DFT results

[DFT-PBEsol] delta-niobium nitride: density of states N(E) averaged over approximately EF ± 0.2 eV = 0.475 states/eV per atom
[DFT-PBE] WTaN2 (space group Pmm2): density of states N(E) averaged over approximately EF ± 0.2 eV = 0.403 states/eV per atom, mean carrier speed at the Fermi energy = 5.035 10⁵ m/s
[DFT-PBE] ordered Sn0.25Si0.25Ge0.5 (space group R3m), +3% (0001) biaxial strain: density of states N(E) averaged over approximately EF ± 0.2 eV = 0.069 states/eV per atom, strain energy Es = 17.40 meV per atom, average in-plane stress (tensile positive) = 3.489 GPa
[DFT-PBE] IrWO4 (space group P-6m2): density of states N(E) averaged over approximately EF ± 0.2 eV = 0.959 states/eV per atom
[revPBE] IrCo2CuAl2 (space group P-4m2) (remark: not the ground state; doubtful): density of states N(E) averaged over approximately EF ± 0.2 eV = 1.077 states/eV per atom
[optB88-vdW] HfTiGe2Si2 (space group C2), at the lattice parameters of TiTaGe2Si2: density of states N(E) averaged over approximately EF ± 0.2 eV = 0.341 states/eV per atom
[DFT-r2SCAN] AlCu3 (space group P4/mmm), -3% axial strain in the [001] direction: density of states N(E) averaged over approximately EF ± 0.2 eV = 0.287 states/eV per atom, mean carrier speed at the Fermi energy = 10.53 10⁵ m/s
[DFT (LDA)] TiTaS2Se2 (space group C2/m): density of states N(E) averaged over approximately EF ± 0.2 eV = 0.426 states/eV per atom
[TPSS] BiPb (space group Pm-3m): density of states N(E) averaged over approximately EF ± 0.2 eV = 0.618 states/eV per atom, mean carrier speed at the Fermi energy = 11.20 10⁵ m/s
[DFT-r2SCAN] VHf (space group P-6m2), at the lattice parameters of TiV: density of states N(E) averaged over approximately EF ± 0.2 eV = 1.399 states/eV per atom, mean carrier speed at the Fermi energy = 2.824 10⁵ m/s
[DFT-PBEsol] niccolite (nickel arsenide): density of states N(E) averaged over approximately EF ± 0.2 eV = 0.554 states/eV per atom, mean carrier speed at the Fermi energy = 5.888 10⁵ m/s
[DFT-PBE] osbornite (titanium nitride): density of states N(E) averaged over approximately EF ± 0.2 eV = 0.427 states/eV per atom, mean carrier speed at the Fermi energy = 6.993 10⁵ m/s, Hill shear modulus = 186.8 GPa, E_Hill = 457.8 GPa, elastic tensor component C11 = 578.9 GPa, elastic tensor component C12 = 127.5 GPa [lab value: shear modulus 173 GPa (Brillouin scattering), Young's modulus 440 GPa, C11 625 GPa (cubic), C12 165 GPa (cubic)]
[DFT-PBEsol] ordered In0.75Ga0.25Bi (space group Pmm2), +2.4% (100) biaxial strain: density of states N(E) averaged over approximately EF ± 0.2 eV = 0.284 states/eV per atom, strain energy Es = 3.264 meV per atom, average in-plane stress (tensile positive) = 0.818 GPa
[DFT-PBEsol] Mn4GaAlC2 (space group P-6m2): density of states N(E) averaged over approximately EF ± 0.2 eV = 0.630 states/eV per atom, DOS spin polarization near EF = -19.82 %, maximum local spin moment = 1.714 μB
[DFT-PBE] Hf5CN4 (space group R-3m), (0001) biaxial strain, ε∥ = +3%, ε⊥ = 0: density of states N(E) averaged over approximately EF ± 0.2 eV = 0.311 states/eV per atom, strain energy Es = 38.23 meV per atom, average in-plane stress (tensile positive) = 16.23 GPa
[RPBE] zirconium nitride (space group Fm-3m), at the lattice parameters of TiN: density of states N(E) averaged over approximately EF ± 0.2 eV = 0.269 states/eV per atom, mean carrier speed at the Fermi energy = 11.88 10⁵ m/s, Hill shear modulus = 235.5 GPa, E_Hill = 622.8 GPa, elastic tensor component C11 = 1299 GPa, elastic tensor component C12 = 226.5 GPa [lab value: unstrained ZrN (fcc, Fm-3m): Young's modulus 510 GPa; unstrained ZrN (rock salt, Fm-3m): shear modulus 153 GPa (average shear modulus)]